Simulation summary

DyCsSe2 (R-3m, rhombohedral), on the lattice of DyTlSe2
functional: AM05+U
remark: doubtful: the cells may be in different spin or electronic states, so their differences needn't come from the stated change
maximum local spin moment: 4.950 μB

Ga2InAs2Sb (P3m1, trigonal)
functional: DFT-PBEsol
speed of sound (longitudinal, polycrystalline): 4.240 km s⁻¹

Rb2CaMgSb2 (P-4m2, tetragonal)
functional: PBEsol+D3
average electron effective mass: 0.15 m₀

Cd3HgS4 (R3m, rhombohedral), +3% biaxial strain in the (11-20) plane, other dimensions held
functional: DFT-r2SCAN
onset of the high-absorption region (α ≥ 10/μm): 2.447 eV
optical reflectivity at a wavelength of 589 nm: 20.41 %
optical constant n at 589 nm: 2.603
absorption index k at 589 nm: 0.316
optical constant n at 193 nm: 2.034
absorption index k at 193 nm: 1.585

Ag2Co8Ni (C2/m)
functional: DFT-HSE06
magnetization M: 1.50 μB/atom

C32H16B2Co2O8 (P-1, triclinic), +2.4% uniaxial strain along [100]
functional: r2SCAN+rVV10
stress along the uniaxial loading direction (positive for tension): 0.275 GPa

VPdAu (Pmmm, orthorhombic), +2% uniaxial strain along [001], other dimensions held
functional: PET-OMat-S (machine-learned potential)
energy relative to the unstrained structure: 4.508 meV/atom
stress along the uniaxial loading direction (positive for tension): 4.542 GPa

LuPt2Ge2 (I4/mmm)
functional: DFT-PBEsol
E_f: -0.74 eV atom⁻¹